RPBE//rev-vdW-DF2 run on reaction SiC* → C* + Si* on Si-terminated NiSi2(111) (remark: not checked against measurements) finished: reaction energy E_rxn, non-interacting separate adsorbates = 0.01 eV